Computed values

According to hybrid DFT (HSE06), an O-vacancy–2H complex near the interface of an Al2SiO5 overlayer on GaN(0001) (a-Al2SiO5/GaN(0001) Ga-face, interface 1, 0.8 Å into the a-Al2SiO5) (remark: one site in one model; not checked against measurements) has a binding energy (positive if bound) relative to 2 separate atoms of interstitial H 2.8 Å into the amorphous Al2SiO5 (Fermi level at the CBM of GaN) of 0.08 eV.